Simulation summary

Al_Si in 4H-silicon carbide (4H polytype, hexagonal (h) Si site, charge -1, no free-carrier scattering, averaged over directions) was studied in r²SCAN + T-matrix and Boltzmann transport (remark: this method missed its lab check on dopants that give free carriers; the defect's scattering is probably a little low), where its defect concentration nd that lowers κL by 10% at 300 K equals 1e+20 cm⁻³.